[DD-RSH-CAM] MgAl2O4 spinel [Fd-3m], F on O's site (remark: this charge state isn't settled): distance from the F atom to its nearest neighbour, Mg (charge +1) = 1.98 Å, displacement of the F atom from the lattice site (charge +1) = 0.12 Å, distance from the F atom to its nearest neighbour, Mg (charge -1) = 1.88 Å, displacement of the F atom from the lattice site (charge -1) = 1.26 Å